Calculated properties

With DFT-HSE06, we obtain for an O vacancy with added H and F near the interface of orthorhombic Hf0.5Zr0.5O2(100) on amorphous SiO2 (in orthorhombic Hf₀.₅Zr₀.₅O₂, 0.3 Å from interface 1) (remark: one site in one model; not checked against measurements) a binding energy (positive if bound) relative to free H and F atoms, charge +2 before and after of 7.13 eV, a binding energy (positive if bound) relative to free H and F atoms, charge +1 before and after of 6.92 eV, a binding energy (positive if bound) relative to free H and F atoms, charge 0 before and after of 7.67 eV, a binding energy (positive if bound) relative to free H and F atoms, charge -1 before and after of 7.52 eV, a binding energy (positive if bound) relative to free H and F atoms, charge -2 before and after of 7.58 eV and a binding energy (positive if bound) relative to a free H atom and a free F atom (Fermi level at the VBM of orthorhombic Hf0.5Zr0.5O2) of 7.13 eV.
With HISS, we obtain for an N vacancy with added H and F near the interface of Si3N4 on the polar faces of GaN (1.4 Å deep in GaN, interface 1, Ga-face (0001) GaN/Si₃N₄) (remark: one site in one model; not checked against measurements) a binding energy (positive if bound) relative to free H and F atoms, charge +3 before and after of 9.79 eV, a binding energy (positive if bound) relative to free H and F atoms, charge +2 before and after of 7.96 eV, a binding energy (positive if bound) relative to free H and F atoms, charge +1 before and after of 6.55 eV, a binding energy (positive if bound) relative to a free H atom and a free F atom (Fermi level at the VBM of GaN) of 9.79 eV and a binding energy (positive if bound) relative to a free H atom and a free F atom (Fermi level at mid-gap of GaN) of 7.46 eV.